Computed values

When HfZrO4 in P-3m1 (+4.5% shear strain between [1-100] and [11-20]) is calculated with PBE+D3(BJ), the average nearest-neighbor distance ⟨dNN⟩ is 2.086 angstrom, the smallest first-neighbour distance of zirconium is 2.090 angstrom and the distance from zirconium to the furthest atom in its first coordination sphere is 2.137 angstrom.
We ran PBEsol on hexagonal Pt6PbSi2 in P-62m, no. 189 (on the lattice of Pt6GeSi2) and found that its average nearest-neighbor distance ⟨dNN⟩ is 2.439 angstrom and its mean distance d_avg of the 9 nearest atoms from the Pb site is 2.643 angstrom.